Computed values

Task: estimate the DFT (r2SCAN) result for hcp Sc [P6_3/mmc].
Answer: absorptive part of the interband relative permittivity at 0.5 eV 21, absorptive part of the interband relative permittivity at 0.75 eV 27, absorptive part of the interband relative permittivity at 1 eV 26, absorptive part of the interband relative permittivity at 1.25 eV 23, absorptive part of the interband relative permittivity at 1.5 eV 20 and absorptive part of the interband relative permittivity at 2 eV 20

Q: What does DFT (r2SCAN) give for Pd4Te3Se2 [C2/m]?
A: The absorptive part of the interband relative permittivity at 0.5 eV is 124, the absorptive part of the interband relative permittivity at 0.75 eV is 90, the absorptive part of the interband relative permittivity at 1 eV is 50, the absorptive part of the interband relative permittivity at 1.25 eV is 36, the absorptive part of the interband relative permittivity at 1.5 eV is 31 and the absorptive part of the interband relative permittivity at 2 eV is 17.

Task: estimate the DFT (r2SCAN) result for LuCuSb2 [P4/nmm].
Answer: absorptive part of the interband relative permittivity at 0.5 eV 23, absorptive part of the interband relative permittivity at 0.75 eV 20, absorptive part of the interband relative permittivity at 1 eV 16, absorptive part of the interband relative permittivity at 1.25 eV 15, absorptive part of the interband relative permittivity at 1.5 eV 16 and absorptive part of the interband relative permittivity at 2 eV 16

Task: estimate the DFT (r2SCAN) result for Y3NiPd [C2/m].
Answer: absorptive part of the interband relative permittivity at 0.5 eV 80, absorptive part of the interband relative permittivity at 0.75 eV 50, absorptive part of the interband relative permittivity at 1 eV 35, absorptive part of the interband relative permittivity at 1.25 eV 29, absorptive part of the interband relative permittivity at 1.5 eV 22 and absorptive part of the interband relative permittivity at 2 eV 17

Q: What does DFT (r2SCAN) give for MgZr3Ni8 [R3m]?
A: The absorptive part of the interband relative permittivity at 0.5 eV is 102, the absorptive part of the interband relative permittivity at 0.75 eV is 69, the absorptive part of the interband relative permittivity at 1 eV is 52, the absorptive part of the interband relative permittivity at 1.25 eV is 52, the absorptive part of the interband relative permittivity at 1.5 eV is 41 and the absorptive part of the interband relative permittivity at 2 eV is 24.

Task: estimate the DFT (r2SCAN) result for Ca3Zn4Ga4 [Immm].
Answer: absorptive part of the interband relative permittivity at 0.5 eV 59, absorptive part of the interband relative permittivity at 0.75 eV 33, absorptive part of the interband relative permittivity at 1 eV 22, absorptive part of the interband relative permittivity at 1.25 eV 20, absorptive part of the interband relative permittivity at 1.5 eV 20 and absorptive part of the interband relative permittivity at 2 eV 16

Q: What does DFT (r2SCAN) give for Mg2Pd3Ag [Cmmm]?
A: The absorptive part of the interband relative permittivity at 3 eV is 8.3 and the absorptive part of the interband relative permittivity at 5 eV is 4.3.

Task: estimate the DFT (r2SCAN) result for Ti2Mo3Si3 [Ibam].
Answer: absorptive part of the interband relative permittivity at 0.5 eV 94, absorptive part of the interband relative permittivity at 0.75 eV 55, absorptive part of the interband relative permittivity at 1 eV 45, absorptive part of the interband relative permittivity at 1.25 eV 40, absorptive part of the interband relative permittivity at 1.5 eV 33 and absorptive part of the interband relative permittivity at 2 eV 23